First-principles data

rev-vdW-DF2 with spin-orbit coupling run on monolayer H-MoSTe (S-Mo-Te from bottom to top) on monolayer WSe2 with AbA CaC stacking, sites lettered from the bottom, anions in capitals, strained to a common lattice (remark: not checked against measurements) finished: valence-band maximum (VBM) at K vs. vacuum above the slab = -3.701 eV, layer-projected weight of the valence band maximum (VBM) on layer 1 from the bottom = 99 %, layer-projected weight of the valence band maximum (VBM) on layer 2 from the bottom = 1 %, CB edge position (0.56 of the way from the zone centre to K) vs. top vacuum level = -3.522 eV, contribution of layer 1 from the bottom to the conduction band minimum = 2 %, contribution of layer 2 from the bottom to the conduction band minimum = 98 %
binary-encounter-Bethe (BEB) theory on Hartree-Fock orbitals with an ωB97M-V threshold run on gaseous V(OMe), name: methoxovanadium (remark: not checked against measurements; Hartree-Fock's electronic state may differ from DFT's) finished: total electron-impact ionization cross section Q_ion(50 eV) = 8.11 Å², total electron-impact ionization cross section Q_ion(70 eV) = 8.49 Å², total electron-impact ionization cross section Q_ion(100 eV) = 8.31 Å², total electron-impact ionization cross section Q_ion(200 eV) = 6.79 Å², total electron-impact ionization cross section Q_ion(500 eV) = 4.14 Å², total electron-impact ionization cross section Q_ion(1000 eV) = 2.56 Å²
optB88-vdW//r2SCAN+rVV10 run on 1 ML H(fcc)/Co(0001), reaction H2 → H* + H*, 0.84 nm² cell (remark: not checked against measurements) finished: ΔE, separated reactants → adsorbed products = 1.37 eV
ωB97M-V//PBE0-D3(BJ) run on gas-phase reaction In(OMe)3 + H2S → In(OMe)2(SH) + MeOH (remark: not checked against measurements; the reactants first form a complex; the barrier from the reactants' complex may be much higher) finished: enthalpy of activation at 298 K (one step, relative to separated reactants) = -45.0 kJ/mol, one-step Gibbs free energy barrier at 298 K and 1 bar relative to the separated reactants = 1 kJ/mol, one-step Gibbs free energy barrier at 500 K and 1 bar relative to the separated reactants = 32 kJ/mol, one-step Gibbs free energy barrier at 700 K and 1 bar relative to the separated reactants = 63 kJ/mol
r²SCAN run on Li-Ca-Sn compound LiCaSn (space group No. 187), r2SCAN structure finished: specific Sharvin conductance, (0001) plane = 0.180 ×10¹⁵ S/m², specific Sharvin conductance, (10-10) plane = 0.219 ×10¹⁵ S/m², specific Sharvin conductance, (11-20) plane = 0.225 ×10¹⁵ S/m², specific Sharvin conductance, (10-11) plane = 0.221 ×10¹⁵ S/m²
HSE06 on r2SCAN+rVV10 geometries run on parallel two-layer stack with ZrSe2 (AbC) below and HfSe2 (BcA) above, sites lettered from the bottom, anions in capitals, strained to a common lattice (remark: not checked against measurements) finished: E_VBM(Γ) − E_vac (top side) = -6.097 eV, layer-projected weight of the valence band maximum (VBM) on layer 1 from the bottom = 72 %, layer-projected weight of the valence band maximum (VBM) on layer 2 from the bottom = 28 %, E_C(M) − E_vac,top = -5.045 eV, contribution of layer 1 from the bottom to the conduction band minimum = 84 %, contribution of layer 2 from the bottom to the conduction band minimum = 16 %
r²SCAN run on MoSi2 (molybdenum silicide) (space group No. 139), C11b structure, in shear on (001) along [100], other stresses relaxed finished: deformation energy (1.4% strain in shear) = 1.7 meV atom⁻¹, deformation energy (3.5% strain in shear) = 10.9 meV atom⁻¹, deformation energy (7% strain in shear) = 43.3 meV atom⁻¹, deformation energy (10.5% strain in shear) = 96.2 meV atom⁻¹, deformation energy (14% strain in shear) = 167.8 meV atom⁻¹, deformation energy (17.5% strain in shear) = 256.4 meV atom⁻¹
r2SCAN+rVV10 run on perovskite BaTiO3, (110) film at 0% biaxial strain, space group R3m, pseudocubic axes a ≤ b (remark: this method missed its lab check; the cell is polar, so this may be a frozen ferroelectric's response; r2SCAN+rVV10 missed a lab check of how strain shifts anatase's soft mode) finished: soft-mode frequency ω_s in the a direction = 175 cm⁻¹, soft-mode frequency along the b axis = 175 cm⁻¹, soft-mode frequency ω_s in the c direction = 176 cm⁻¹, ratio of the soft-mode dielectric strength to the ionic permittivity along a = 0.14, soft-mode share of the b-axis lattice permittivity = 0.14, Δε_soft/ε_ion along c = 0.21